Simulation summary

Formula  System  Functional  Remark  Result
alpha-Al<sub>2</sub>O<sub>3</sub>  vanadium-for-Al substitution, charge -1, spin 3/2, about C3 symmetry, nucleus: V with 6 O at 2.03 to 2.08 Å, part of the defect and with the most spin  HSE06 hybrid DFT  not checked against measurements  quadrupole coupling eQVzz/h of ⁵¹V -0.55 MHz; field-gradient asymmetry η 0.00
4H-SiC  pair made of a vanadium-for-Si substitution and a F-for-C substitution, 4H polytype, charge +1, spin 3/2, on the hexagonal site of C and the quasi-cubic site of Si, about C1 symmetry, nucleus: V with 3 C at 2.00 to 2.04 Å and 1 F at 2.05 Å, part of the defect and with the most spin  HSE06 hybrid DFT  not checked against measurements; this charge is never the stable one; a state with opposed spins is lower; the ground state is unsure; the sign means little, as η is near 1  quadrupole coupling eQVzz/h of ⁵¹V -5.82 MHz; field-gradient asymmetry η 0.92
beta-Si<sub>3</sub>N<sub>4</sub>  vanadium-for-Si substitution, charge -1, spin 1, about Cs symmetry, nucleus: V with 4 N at 1.88 to 1.94 Å, part of the defect and with the most spin  r²SCAN on HSE06 geometries  not checked against measurements  quadrupole coupling eQVzz/h of ⁵¹V 2.01 MHz